Calculated properties

Within MS-B86bl, a neutral Y-on-Hf antisite in Y2HfN3 (space group P-3m1) (24-atom cell, from the pure elements) (remark: doubtful: it includes the strain energy of another functional's geometry) is found to have a defect formation energy of 0.16 eV. Within PET-OMat-S (machine-learned potential), Ir₄Ni intermetallic (space group I4/m, #87) (remark: without LO-TO splitting) is found to have a top optical phonon of 200 cm-1. The neutral point defect V_{Ga} in Ag2 Ga1 Ge1 Te4 (space group I4̄, #82) (32 atoms/cell) was studied in SG4, where its density of states within about 0.4 eV of the Fermi level equals 0.277 states/eV per atom. InGaTe₂ (indium gallium telluride) (space group P3̄m1, #164) was studied in rVV10, where its volume equals 34.4 Å³/atom.